Calculated properties

Formula & Space group & Method & Contribution of silicon p states to the DOS at the Fermi energy [per eV per atom of any kind] \\
\hline
La2Rh3Si5 & Ibam & r2SCAN meta-GGA & 0.160 \\